Computed values

| Compound | Symmetry | System | Functional | Result |
|---|---|---|---|---|
| 1T-VSe2 | P-3m1 | +3% shear strain between [1-100] and [11-20] | HSE06+D3(BJ) | calculated band gap Eg 0.0 eV |
| Zr4N2AsSb | P-6m2 | - | r2SCAN meta-GGA | mean density of states in a window of roughly ±0.2 eV centred on EF 0.345 states/eV per atom |